Computed values

Calculations on Ba3 Bi3 Sc1 (Cmce, #64) with r²SCAN shifted to the HSE06 gap with spin–orbit coupling yield a refractive index n$_a$ at 589 nm of 3.36, a refractive index at 589 nm for light polarized along b of 3.71 and a refractive index for 589 nm light polarised parallel to the c-axis of 3.65.